Calculated properties

Sc<sub>2</sub>TeSe (space group Cm) was studied in GGA-PBEsol, where its formation energy equals -1.4 eV per atom.

RbGaHf<sub>2</sub>O<sub>6</sub> (space group P4/mmm) ((110)-plane biaxial strain: +4.5%, cell clamped out of plane) was studied in MACE-MPA-0+D3(BJ) (machine-learned potential), where its energy relative to the unstrained cell equals 55.80 meV/atom and its mean in-plane stress, positive in tension equals 12.03 GPa.

Within SevenNet-l3i5 (machine-learned potential), CuHg2GaS4 (space group Aem2) is found to have a formation energy of -0.3 eV per atom.

Within MACE-MPA-0 (machine-learned potential), RuCo<sub>2</sub>AlC (space group P4/mmm) (remark: without LO-TO splitting) is found to have a highest zone-center phonon of 530 cm⁻¹.